DFT results

[HSE06] MgSr3Ba4Ge4 (space group Pm): V/N = 34.7 Å^3/atom
[r2SCAN+D3(BJ)] C10H6Tl2F4N4 (space group C2/m): V/N = 12.2 Å^3/atom
[PBEsol] Sc3N (space group R-3c), ε_biax = -1.5% in the (10-10) plane: V/N = 17.2 Å^3/atom
[LDA] Rh5Ag (space group Cmmm): V/N = 13.8 Å^3/atom
[rev-vdW-DF2] Ti2SnSe6 (space group C2/m): V/N = 23.9 Å^3/atom
[HSE06] BiSr2I (space group R-3m): V/N = 41.5 Å^3/atom
[MACE-MPA-0 (machine-learned potential)] Ga2AgNaS4 (space group I-42m): V/N = 22.9 Å^3/atom
[rVV10] C4H6N2Te2Pb (space group Pmmn), P = 1 GPa: V/N = 15.7 Å^3/atom